| compound | space group | system | functional | remark | result |
|---|---|---|---|---|---|
| Np4SO3 | Pm-3m | Ta substituting for Np (next to 4 O and 2 S), 25% Ta | DFT (PBEsol) | doubtful | density of states within about 0.4 eV of the Fermi energy 1.748 states/eV per atom; spin polarization near the Fermi level 67.82 % |
| monoclinic La₄Bi₂AsN₂ | C2/m, #12 | In substituting for Bi (In_Bi), 1 out of 6 | r2SCAN meta-GGA | - | lattice constant a 16.50 Å; b lattice parameter 4.270 Å; lattice parameter c 9.165 Å; average nearest-neighbor distance at the doped site 2.898 Å; relative change in mean atomic volume -0.235 % |
| monoclinic ordered Cs₀.₅Na₀.₅Mg₀.₅Cd₀.₅Sb | Cm, #8 | - | HSE06 hybrid DFT | - | calculated band gap 0.79 eV |
| (001) monoclinic CsAuTeSe₂ surface | C2/c, #15 | 3.6 Å thick film | r2SCAN meta-GGA | - | ionisation energy 5.04 eV |
| trigonal Sc₃Ir₃Ge₂Si | P31m, #157 | neutral Ge vacancy (V_Ge), calculated in a cell of 27 atoms | r2SCAN meta-GGA | - | average outward movement of the atoms coordinating the defect site -0.105 Å; largest displacement of a host atom 0.196 Å |
| cubic LiNbRhIn | F-43m, #216 | - | DFT (PBEsol) | doubtful | hole conductivity effective mass (directional harmonic mean) 0.283 m_0 |
| tetragonal K₂NiBr₅ | P4/mmm, #123 | Cl substituting for Br (Cl_Br) (5-fold site), 1 out of 20 | r2SCAN+rVV10 | doubtful: the cells may differ in a second way, such as a distortion that only some of them made, so their differences needn't come from the stated change | density of states within about 0.4 eV of the Fermi energy 0.289 states/eV per atom; spin polarization near the Fermi level 37.77 %; net magnetic moment of the simulation cell (spin only) 3.445 Bohr magnetons; maximum spin magnetic moment on a single atom 1.270 Bohr magnetons |
| LaAu₂ZnAl | - | (100)-oriented film, ~8 Å thick, outermost Al replaced by Ge | SOGGA | - | work function φ 3.66 eV |
| trigonal TaPtS₂Se₂ | P3m1, #156 | Nb substituting for Ta (Nb_Ta), 1 out of 4 | vdW-DF-cx | - | density of states within about 0.4 eV of the Fermi energy 0.319 states/eV per atom |
| triclinic ordered Li₂TlAlSe₀.₅S₃.₅ | P1, #1 | - | DFT (PBEsol) | - | density 3.759 g/cm3; mean NN distance 2.346 Å; lattice constant a 6.744 Å; b lattice parameter 6.757 Å; lattice parameter c 8.045 Å; average distance between Se and its 4 nearest neighbours 2.516 Å |
| (100) orthorhombic Ba₆Au₂Al surface | Fmmm, #69 | 8.5 Å thick film | HSE06 hybrid DFT | doubtful: it includes the strain energy of another functional's geometry | surface energy 0.37 J m-2 |
| MgPd3P | - | (010) film, about 8 Å thick (on the ordered crystal's own axes), with Zn for the outermost Mg | HISS+SOC | - | work function φ 4.98 eV |
| 4H-Ag | P63/mmc | Bi substituting for Ag (site 1 of 2), 1 in 48 | r2SCAN meta-GGA | - | density of states within about 0.4 eV of the Fermi energy 0.257 states/eV per atom |
| rhombohedral KNbO₃ | - | Mn substituting for Nb (Mn_Nb), 1 out of 7 | r2SCAN meta-GGA | doubtful | net magnetic moment of the simulation cell (spin only) 4 Bohr magnetons |
| cubic TiV₃ | Fm-3m, #225 | - | HSE03 | - | density of states within about 0.4 eV of the Fermi energy 1.448 states/eV per atom |
| Ta2Co3Au2 | R-3m | - | HSE06 hybrid DFT | doubtful: a missing or small moment may come from starting with too little spin, or none | density of states within about 0.2 eV of the Fermi energy 0.400 states/eV per atom |
| rhombohedral Mo₃N₂ | R-3m, #166 | P substituting for N (P_N), 1 out of 14 | HSE06 hybrid DFT | - | ΔE_sub 1.71 eV |
| rhombohedral Ca₃Y₃AgS₈ | R-3m, #166 | neutral Ag-on-Y antisite (Ag_Y), 30-atom supercell, elemental reference states | HSE06 hybrid DFT | doubtful: it includes the strain energy of another functional's geometry | formation energy 5.85 eV |
| CaMg2Rh | Pnma | - | r2SCAN meta-GGA | - | density of states within about 0.4 eV of the Fermi energy 0.462 states/eV per atom |
| (11-20) trigonal FeCoNi₂ surface | P-3m1, #164 | 6.2 Å thick film | DFT (PBEsol) | - | surface energy 2.77 J m-2 |
| orthorhombic CuGeO₃ | Pmma, #51 | Sn substituting for Cu (Sn_Cu), 1 out of 6 | r2SCAN+rVV10 | not the ground state; doubtful: the moment doesn't fit the electron count, so bands are partly filled on this k-mesh | net magnetic moment of the simulation cell (spin only) 3.167 Bohr magnetons; maximum spin magnetic moment on a single atom 0.555 Bohr magnetons |
| tetragonal Ge₃N₄ | I4₁/amd, #141 | - | r2SCAN meta-GGA | - | lattice constant a 5.815 Å; lattice parameter c 8.223 Å |
| KNOF2 | Pnma | (100) surface, 13.8 Å film | DFT (PBEsol) | - | EA 3.53 eV |
| triclinic As₂Te₃ | P-1, #2 | P substituting for As (P_As) (3-fold site), 1 out of 20 | rVV10 | - | lattice constant a 4.125 Å; b lattice parameter 7.559 Å; lattice parameter c 10.20 Å; average distance from the impurity site to the 3 nearest atoms 2.635 Å; relative change in mean atomic volume -0.250 % |
| Sc5Sb4S | I4/mmm | (100) surface, 8.1 Å film | HSE06 hybrid DFT | - | work function φ 3.86 eV |
| (11-20) rhombohedral RhNiSi₄ surface | R-3m, #166 | 5.8 Å thick film | HSE06 hybrid DFT | doubtful: it includes the strain energy of another functional's geometry | surface energy 1.52 J m-2 |
| monoclinic ordered GaTe₀.₅Se₀.₁₂₅S₀.₃₇₅ | Pm, #6 | neutral interstitial H (Hᵢ), 32-atom supercell, elemental reference states | MS-PBEl | doubtful: it includes the strain energy of another functional's geometry | formation energy 1.47 eV |
| tetragonal ordered Mg₀.₅Cd₀.₅SiP₂ | I-4, #82 | - | HSE12s | - | calculated maximum bandgap in the neighbourhood of the Fermi energy 2.067 eV; calculated E_LUMO − E_HOMO 2.067 eV |
| orthorhombic TiTaAl₄ | Cmcm, #63 | Sc substituting for Ti (Sc_Ti), 1 out of 6 | LAK | doubtful: it includes the strain energy of another functional's geometry | ΔE_sub 0.00 eV |
| SrO2 | C2/c | (010) surface, 7.6 Å film | r2SCAN+rVV10 | - | ionisation energy 3.93 eV |
| In2GaTeSe2 | - | sheet | HSEsol | doubtful | ionisation energy 5.99 eV |
| orthorhombic MnPt₃Cu | Cmcm, #63 | - | SevenNet-l3i5 (machine-learned potential) | not the ground state | lowest ω_opt(Γ) (< 0 if imaginary) 69.07 cm^-1 |